First-principles data

| Compound | Case | Functional | Remark | Result |
|---|---|---|---|---|
| gaseous OsO2F2 | name: difluorodioxoosmium | PBE0-D3(BJ)//ωB97X-D3(BJ) | not checked against measurements | vertical ionization energy 10.82 eV; adiabatic IP 10.38 eV; VEA 2.21 eV; AEA 2.95 eV; vertical photodetachment energy of the anion 3.99 eV |
| gaseous Mo(CO)2 | name: dicarbonylmolybdenum | ωB97M-V//ωB97X-D3(BJ) | a ground state's spin is unsure | vertical ionization energy 7.27 eV; adiabatic IP 6.62 eV |
| gaseous IrCp(C2Me2)(CO) | name: (2-butyne)(carbonyl)(cyclopentadienyl)iridium | r2SCAN-D4//ωB97X-D3(BJ) | not checked against measurements | vertical ionization energy 7.19 eV; adiabatic IP 6.80 eV; adiabatic EA (anion rearranges during geometry optimization) 0.47 eV; vertical detachment energy of the rearranged anion 2.08 eV |
| gaseous IrI4 | name: iridium tetraiodide | r2SCAN-D4//ωB97X-D3(BJ) | not checked against measurements | vertical ionization energy 7.90 eV; adiabatic IP 7.79 eV |
| gaseous CuF(OH) | name: fluoro(hydroxo)copper | CCSD(T)//ωB97X-D3(BJ) | not checked against measurements | vertical ionization energy 11.45 eV; VEA 3.06 eV; AEA 3.13 eV; vertical photodetachment energy of the anion 3.41 eV |
| gaseous GeCl(OH) | name: chloro(hydroxo)germanium | PBE0-D3(BJ)//ωB97X-D3(BJ) | not checked against measurements | vertical ionization energy 10.47 eV; adiabatic IP 9.88 eV; VEA 0.56 eV; AEA 0.82 eV; vertical photodetachment energy of the anion 1.02 eV |
| gaseous C6H5I | name: iodobenzene | CCSD(T)//ωB97X-D3(BJ) | - | vertical ionization energy 8.80 eV; adiabatic IP 8.71 eV |
| gaseous HfCl4(py) | name: tetrachloro(pyridine)hafnium | ωB97M-V//ωB97X-D3(BJ) | not checked against measurements | vertical ionization energy 10.50 eV; adiabatic IP 9.53 eV; VEA 0.77 eV; AEA 1.44 eV; vertical photodetachment energy of the anion 2.14 eV |
| gaseous SnH3(SMe) | name: trihydrido(methanethiolato)tin | ωB97M-V//ωB97X-D3(BJ) | not checked against measurements | vertical ionization energy 8.90 eV; adiabatic IP 8.56 eV; AEA 0.18 eV; vertical photodetachment energy of the anion 1.56 eV |
| gaseous Mo(CO)(CNMe) | name: carbonyl(methyl isocyanide)molybdenum | r2SCAN-D4//ωB97X-D3(BJ) | a ground state's spin is unsure | vertical ionization energy 6.62 eV |
| gaseous BH | name: boron monohydride | PBE0-D3(BJ)//ωB97X-D3(BJ) | - | vertical ionization energy 9.52 eV; adiabatic IP 9.53 eV |
| gaseous CrF | name: chromium monofluoride | CCSD(T)//ωB97X-D3(BJ) | not checked against measurements | vertical ionization energy 8.08 eV; adiabatic IP 8.00 eV; VEA 0.96 eV; AEA 0.97 eV; vertical photodetachment energy of the anion 1.01 eV |
| gaseous RhCp(NH3) | name: ammine(cyclopentadienyl)rhodium | r2SCAN-D4//ωB97X-D3(BJ) | not checked against measurements | vertical ionization energy 5.94 eV; adiabatic IP 5.69 eV |
| gaseous In(hfac) | name: (hexafluoroacetylacetonato)indium | ωB97M-V//ωB97X-D3(BJ) | not checked against measurements | vertical ionization energy 9.61 eV; adiabatic IP 8.90 eV; VEA 0.96 eV; AEA 1.57 eV; vertical photodetachment energy of the anion 2.10 eV |
| gaseous MnCpF | name: (cyclopentadienyl)fluoromanganese | ωB97M-V//ωB97X-D3(BJ) | not checked against measurements; spin-contaminated | vertical ionization energy 8.44 eV |
| gaseous SiHMe(OEt)2 | name: diethoxy(methyl)silane (DEMS) | PBE0-D3(BJ)//ωB97X-D3(BJ) | not checked against measurements | vertical ionization energy 9.72 eV; adiabatic IP 9.21 eV |
| gaseous SnCl | name: tin monochloride | ωB97M-V//ωB97X-D3(BJ) | not checked against measurements | vertical ionization energy 7.23 eV; adiabatic IP 7.16 eV; VEA 1.16 eV; AEA 1.30 eV; vertical photodetachment energy of the anion 1.39 eV |
| gaseous InH2(OSiMe3) | name: dihydrido(trimethylsiloxo)indium | CCSD(T)//ωB97X-D3(BJ) | not checked against measurements | vertical ionization energy 9.82 eV; adiabatic IP 8.74 eV; VEA 0.25 eV; AEA 0.90 eV; vertical photodetachment energy of the anion 1.84 eV |
| gaseous SbH2(OMe) | name: dihydrido(methoxo)antimony | ωB97M-V//ωB97X-D3(BJ) | not checked against measurements | vertical ionization energy 9.87 eV; adiabatic IP 9.02 eV; AEA 0.02 eV; vertical photodetachment energy of the anion 0.49 eV |
| gaseous W(CO)5(NCMe) | name: (acetonitrile)pentacarbonyltungsten | r2SCAN-D4//ωB97X-D3(BJ) | not checked against measurements | vertical ionization energy 7.58 eV; adiabatic IP 7.54 eV; VEA 0.49 eV; AEA (anion consists of loosely bound fragments) 1.18 eV; VDE (anion optimizes to a loose complex of fragments) 2.85 eV |
| gaseous SiMe2(OH)2 | name: dihydroxydimethylsilane | B2GP-PLYP-D3(BJ)//ωB97X-D3(BJ) | not checked against measurements | vertical ionization energy 10.59 eV; adiabatic IP 9.52 eV |
| gaseous HfH2Cl2 | name: dichlorodihydridohafnium | B2GP-PLYP-D3(BJ)//ωB97X-D3(BJ) | not checked against measurements | vertical ionization energy 11.14 eV; AIE (cation rearranges) 9.04 eV; VEA 0.57 eV; AEA 0.80 eV; vertical photodetachment energy of the anion 1.38 eV |
| gaseous ClOF | name: fluorooxochlorine | r2SCAN-D4//ωB97X-D3(BJ) | not checked against measurements | vertical ionization energy 10.57 eV; adiabatic IP 10.49 eV; VEA 0.46 eV; AEA 3.07 eV; vertical photodetachment energy of the anion 3.71 eV |
| gaseous (SiMe2OMe)2O | name: 1,3-dimethoxytetramethyldisiloxane | ωB97M-V//ωB97X-D3(BJ) | - | vertical ionization energy 9.89 eV |
| gaseous HfEt(NMe2)3 | name: tris(dimethylamido)(ethyl)hafnium | PBE0-D3(BJ)//ωB97X-D3(BJ) | not checked against measurements | vertical ionization energy 7.34 eV; AIE (cation rearranges) 6.89 eV |
| gaseous CrO2(OH) | name: hydroxodioxochromium | PBE0-D3(BJ)//ωB97X-D3(BJ) | not checked against measurements; the double hybrid and the other functionals disagree | vertical ionization energy 10.73 eV; adiabatic IP 10.36 eV; VEA 2.08 eV; AEA 2.68 eV |
| gaseous TiCp(NMe2) | name: (cyclopentadienyl)(dimethylamido)titanium | r2SCAN-D4//ωB97X-D3(BJ) | not checked against measurements | vertical ionization energy 5.84 eV; AIE (cation rearranges) 5.57 eV |
| gaseous BH2(NH3) | name: amminedihydridoboron | ωB97M-V//ωB97X-D3(BJ) | not checked against measurements | vertical ionization energy 6.03 eV; adiabatic IP 5.54 eV; AEA (anion consists of loosely bound fragments) 1.67 eV; VDE (anion optimizes to a loose complex of fragments) 1.59 eV |
| gaseous SnH2(OMe)2 | name: dihydridodimethoxotin | PBE0-D3(BJ)//ωB97X-D3(BJ) | not checked against measurements | vertical ionization energy 9.56 eV; adiabatic IP 8.99 eV; AEA 0.47 eV; vertical photodetachment energy of the anion 2.11 eV |
| gaseous Si(vinyl)Cl | name: chloro(vinyl)silicon | ωB97M-V//ωB97X-D3(BJ) | not checked against measurements | vertical ionization energy 8.96 eV; adiabatic IP 8.54 eV; VEA 0.73 eV; AEA 1.01 eV; vertical photodetachment energy of the anion 1.18 eV |
| gaseous C2F5CN | name: pentafluoropropionitrile | B2GP-PLYP-D3(BJ)//ωB97X-D3(BJ) | - | vertical ionization energy 14.10 eV |
| gaseous AlH2(SH) | name: dihydrido(sulfanyl)aluminium | B2GP-PLYP-D3(BJ)//ωB97X-D3(BJ) | not checked against measurements | vertical ionization energy 10.20 eV; adiabatic IP 9.65 eV; AEA 0.37 eV; vertical photodetachment energy of the anion 1.21 eV |